First-principles data

Q: What does r2SCAN meta-GGA give for Sc₂FeRu₂Rh₃B₂ (space group #55)?
A: The states at the Fermi level per eV per atom of its element (Sc 3d) is 0.26, the states at the Fermi level per eV per atom of its element (Fe 3d) is 0.23, the states at the Fermi level per eV per atom of its element (Ru 4d) is 0.37, the states at the Fermi level per eV per atom of its element (Rh 4d) is 0.35 and the states at the Fermi level per eV per atom of its element (B 2p) is 0.18.

Task: estimate the r2SCAN meta-GGA result for La₂CoInGa (space group #123).
Answer: states at the Fermi level per eV per atom of its element (Ga 4p) 0.29

Task: estimate the r2SCAN meta-GGA result for Sr8NiAu2 (space group C2/m).
Answer: states at the Fermi level per eV per atom of its element (Sr 4d) 0.63, states at the Fermi level per eV per atom of its element (Ni 3d) 0.17 and states at the Fermi level per eV per atom of its element (Au 5d) 0.030

Q: What does r2SCAN meta-GGA give for Mn₂Fe₃Al₃ (space group #71)?
A: The states at the Fermi level per eV per atom of its element (Mn 3d) is 0.55, the states at the Fermi level per eV per atom of its element (Fe 3d) is 0.57 and the states at the Fermi level per eV per atom of its element (Al 3p) is 0.19.

Q: What does r2SCAN meta-GGA give for PdV₃S₆ (space group #2)?
A: The states at the Fermi level per eV per atom of its element (Pd 4d) is 0.30, the states at the Fermi level per eV per atom of its element (V 3d) is 0.65 and the states at the Fermi level per eV per atom of its element (S 3p) is 0.16.

Q: What does r2SCAN meta-GGA give for Zr12AlSn3 (space group P4/mmm)?
A: The states at the Fermi level per eV per atom of its element (Zr 4d) is 0.90, the states at the Fermi level per eV per atom of its element (Al 3p) is 0.38, the states at the Fermi level per eV per atom of its element (Sn 5s) is 0.016 and the states at the Fermi level per eV per atom of its element (Sn 5p) is 0.36.

Q: What does r2SCAN meta-GGA give for La₈RuIrPd₂ (space group #10)?
A: The states at the Fermi level per eV per atom of its element (La 5d) is 0.92, the states at the Fermi level per eV per atom of its element (La 4f) is 0.084, the states at the Fermi level per eV per atom of its element (Ru 4d) is 0.16, the states at the Fermi level per eV per atom of its element (Ir 5d) is 0.11 and the states at the Fermi level per eV per atom of its element (Pd 4d) is 0.095.

Q: What does r2SCAN meta-GGA give for HfN (space group P63/mmc)?
A: The states at the Fermi level per eV per atom of its element (Hf 5d) is 0.15 and the states at the Fermi level per eV per atom of its element (N 2p) is 0.035.

Q: What does r2SCAN meta-GGA give for Ca₂LaPt (space group #63)?
A: The states at the Fermi level per eV per atom of its element (Ca 3d) is 0.52, the states at the Fermi level per eV per atom of its element (La 5d) is 1.61, the states at the Fermi level per eV per atom of its element (La 4f) is 0.10 and the states at the Fermi level per eV per atom of its element (Pt 5d) is 0.12.

Task: estimate the r2SCAN meta-GGA result for Ti10CSb6 (space group P-31m).
Answer: states at the Fermi level per eV per atom of its element (Ti 3d) 0.85, states at the Fermi level per eV per atom of its element (C 2p) 0.021, states at the Fermi level per eV per atom of its element (Sb 5s) 0.004 and states at the Fermi level per eV per atom of its element (Sb 5p) 0.048

Task: estimate the r2SCAN meta-GGA result for Ti₄NiPd (space group #123).
Answer: states at the Fermi level per eV per atom of its element (Ti 3d) 0.62, states at the Fermi level per eV per atom of its element (Ni 3d) 0.40 and states at the Fermi level per eV per atom of its element (Pd 4d) 0.23

Task: estimate the r2SCAN meta-GGA result for Ca₂Ag₉Sn (space group #166).
Answer: states at the Fermi level per eV per atom of its element (Ca 3d) 0.31, states at the Fermi level per eV per atom of its element (Ag 4d) 0.034, states at the Fermi level per eV per atom of its element (Sn 5s) 0.088 and states at the Fermi level per eV per atom of its element (Sn 5p) 0.59

Task: estimate the r2SCAN meta-GGA result for Sc₈C₃As₂ (space group #12).
Answer: states at the Fermi level per eV per atom of its element (Sc 3d) 0.83, states at the Fermi level per eV per atom of its element (C 2p) 0.050, states at the Fermi level per eV per atom of its element (As 4s) 0.008 and states at the Fermi level per eV per atom of its element (As 4p) 0.073

Q: What does r2SCAN meta-GGA give for CoNiSb (space group #129)?
A: The states at the Fermi level per eV per atom of its element (Ni 3d) is 1.18, the states at the Fermi level per eV per atom of its element (Co 3d) is 1.11, the states at the Fermi level per eV per atom of its element (Sb 5s) is 0.039 and the states at the Fermi level per eV per atom of its element (Sb 5p) is 0.51.

Q: What does r2SCAN+U give for Cs₂Cu₂PuO₆ (space group #12)?
A: The states at the Fermi level per eV per atom of its element (Cu 3d) is 0.12, the states at the Fermi level per eV per atom of its element (Pu 6d) is 0.008, the states at the Fermi level per eV per atom of its element (Pu 5f) is 0.075 and the states at the Fermi level per eV per atom of its element (O 2p) is 0.024.

Task: estimate the r2SCAN meta-GGA result for Ba₃InAlSi₂ (space group #44).
Answer: states at the Fermi level per eV per atom of its element (Ba 5d) 0.55, states at the Fermi level per eV per atom of its element (In 5s) 0.033, states at the Fermi level per eV per atom of its element (In 5p) 0.27, states at the Fermi level per eV per atom of its element (Al 3p) 0.26 and states at the Fermi level per eV per atom of its element (Si 3p) 0.17

Task: estimate the r2SCAN meta-GGA result for Ni₅Pt₃ (space group #123).
Answer: states at the Fermi level per eV per atom of its element (Ni 3d) 1.27 and states at the Fermi level per eV per atom of its element (Pt 5d) 0.55

Task: estimate the r2SCAN+rVV10 result for AgCoTe₂ (space group #166).
Answer: states at the Fermi level per eV per atom of its element (Ag 4d) 0.016, states at the Fermi level per eV per atom of its element (Co 3d) 0.57, states at the Fermi level per eV per atom of its element (Te 5s) 0.037 and states at the Fermi level per eV per atom of its element (Te 5p) 0.30

Q: What does r2SCAN meta-GGA give for ZrNi₂Zn (space group #225)?
A: The states at the Fermi level per eV per atom of its element (Zr 4d) is 0.76, the states at the Fermi level per eV per atom of its element (Ni 3d) is 0.60 and the states at the Fermi level per eV per atom of its element (Zn 3d) is 0.010.

Task: estimate the r2SCAN meta-GGA result for SrPd₃Ag₉ (space group #12).
Answer: states at the Fermi level per eV per atom of its element (Sr 4d) 0.33, states at the Fermi level per eV per atom of its element (Pd 4d) 0.26 and states at the Fermi level per eV per atom of its element (Ag 4d) 0.044

Q: What does r2SCAN meta-GGA give for Zr2Ni9Ga (space group P4/mmm)?
A: The states at the Fermi level per eV per atom of its element (Zr 4d) is 0.12, the states at the Fermi level per eV per atom of its element (Ni 3d) is 0.45, the states at the Fermi level per eV per atom of its element (Ga 4s) is 0.017 and the states at the Fermi level per eV per atom of its element (Ga 4p) is 0.070.

Q: What does r2SCAN meta-GGA give for CrPt9Sb2 (space group P4/mmm)?
A: The states at the Fermi level per eV per atom of its element (Cr 3d) is 0.89, the states at the Fermi level per eV per atom of its element (Pt 5d) is 0.50, the states at the Fermi level per eV per atom of its element (Sb 5s) is 0.030 and the states at the Fermi level per eV per atom of its element (Sb 5p) is 0.11.

Q: What does r2SCAN meta-GGA give for Sr₈Rh₅ (space group #221)?
A: The states at the Fermi level per eV per atom of its element (Sr 4d) is 0.74 and the states at the Fermi level per eV per atom of its element (Rh 4d) is 0.44.

Task: estimate the r2SCAN meta-GGA result for YZn₄ (space group #139).
Answer: states at the Fermi level per eV per atom of its element (Y 4d) 0.56 and states at the Fermi level per eV per atom of its element (Zn 3d) 0.006

Task: estimate the r2SCAN meta-GGA result for Ti2Co2Ga (space group P4/mbm).
Answer: states at the Fermi level per eV per atom of its element (Ti 3d) 0.98, states at the Fermi level per eV per atom of its element (Co 3d) 0.75, states at the Fermi level per eV per atom of its element (Ga 4s) 0.032 and states at the Fermi level per eV per atom of its element (Ga 4p) 0.41

Q: What does r2SCAN meta-GGA give for BiP2O6 (space group Cmcm)?
A: The states at the Fermi level per eV per atom of its element (Bi 6s) is 0.032, the states at the Fermi level per eV per atom of its element (Bi 6p) is 0.30, the states at the Fermi level per eV per atom of its element (P 3p) is 0.003 and the states at the Fermi level per eV per atom of its element (O 2p) is 0.011.

Q: What does r2SCAN meta-GGA give for LaMgPtAl (space group #38)?
A: The states at the Fermi level per eV per atom of its element (La 5d) is 0.98, the states at the Fermi level per eV per atom of its element (La 4f) is 0.086, the states at the Fermi level per eV per atom of its element (Pt 5d) is 0.12 and the states at the Fermi level per eV per atom of its element (Al 3p) is 0.36.

Task: estimate the r2SCAN meta-GGA result for TiZn₇ (space group #166).
Answer: states at the Fermi level per eV per atom of its element (Ti 3d) 1.74 and states at the Fermi level per eV per atom of its element (Zn 3d) 0.009

Q: What does r2SCAN meta-GGA give for USiAsO (space group #59)?
A: The states at the Fermi level per eV per atom of its element (U 6d) is 0.11, the states at the Fermi level per eV per atom of its element (U 5f) is 0.55, the states at the Fermi level per eV per atom of its element (Si 3p) is 0.31, the states at the Fermi level per eV per atom of its element (As 4s) is 0.006, the states at the Fermi level per eV per atom of its element (As 4p) is 0.090 and the states at the Fermi level per eV per atom of its element (O 2p) is 0.009.

Task: estimate the r2SCAN meta-GGA result for MgGa₇ (space group #225).
Answer: states at the Fermi level per eV per atom of its element (Ga 4s) 0.13 and states at the Fermi level per eV per atom of its element (Ga 4p) 0.27

Q: What does r2SCAN meta-GGA give for Ti₂WPd (space group #123)?
A: The states at the Fermi level per eV per atom of its element (Ti 3d) is 0.61, the states at the Fermi level per eV per atom of its element (W 5d) is 0.69 and the states at the Fermi level per eV per atom of its element (Pd 4d) is 0.18.

Task: estimate the r2SCAN meta-GGA result for Sr₃Rh₄Al₁₂ (space group #194).
Answer: states at the Fermi level per eV per atom of its element (Sr 4d) 0.35, states at the Fermi level per eV per atom of its element (Rh 4d) 0.21 and states at the Fermi level per eV per atom of its element (Al 3p) 0.22